Computed values

LaIrAs2 in R-3m, (11-20) surface, 10.2 Å film; PET-OMat-S (machine-learned potential); surface energy γ 1.0 J/m^2
PtTi₃ in Pm3̄n; vdW-DF-cx; DOS within ~0.4 eV of EF 1.220 states/eV per atom
Sn₃In₄O₁₂ in P1, mercury at the indium position (HgIn) (site 3 of 4), 1 out of 8; LDA; total magnetic moment per cell 1 Bohr magnetons; largest atomic spin magnetic moment 0.210 Bohr magnetons
MgCe2Cu2 in P4/mbm, (100) surface, 3.9 Å film; GGA-PBEsol (remark: doubtful); film thickness t from the outermost nuclear positions 2.567 Å
CoTa in Cmcm; r²SCAN; calculated E_gap 0.0 eV
Cu₂Pd₇ in C2/m; optB86b-vdW; DOS within ~0.4 eV of EF 1.301 states/eV per atom
AuPtTi in I4mm, neutral titanium-on-gold antisite defect (TiAu), 27 atoms per supercell, pure elements as reference; GGA-PBEsol; E_form 1.0 eV
pyrite-type SnO2 in Pa-3; GGA-PBEsol (remark: doubtful); 589 nm extinction coefficient 0.237
MnPd2O6 in P-31m; LDA; magnetic moment 0.3 Bohr magnetons per atom
NaCoBa₂N in P4/mmm; r2SCAN-L; DOS within ~0.4 eV of EF 0.573 states/eV per atom
CuAuPt₂ in P6₃/mmc; r2SCAN+SOC; DOS within ~0.4 eV of EF 0.551 states/eV per atom
VPO5 in P4/nmm, sheet, 1 layer; HSE06+D3; conduction band minimum below the vacuum level 5.5 eV
Sb₄S₃SeTe₂ in R3m, iodine at the sulfur position (IS) (site 2 of 3), 16.7% I substitution; HSE06+D3(BJ); calculated energy gap between occupied and unoccupied states 0.000 eV; largest atomic spin magnetic moment 0.197 Bohr magnetons
6H-RuBaO₃, manganese at the ruthenium position (MnRu) (site 2 of 2), 1 out of 6; r²SCAN; unit-cell parameter a 5.713 Å; c-axis lattice parameter 14.04 Å; average distance from the dopant site to its 6 nearest neighbors 1.923 Å; relative change in volume per atom 0.207 %
MoSSe in Pnnm, 2D form, 3 layers thick; LDA; harmonic mean of the directional hole effective masses 1.070 m0
WNb₂TaP₄ in Pmm2, neutral tantalum-on-niobium antisite defect (TaNb) (site 1 of 2), 32-atom simulation cell; r²SCAN; DOS within ~0.4 eV of EF 0.312 states/eV per atom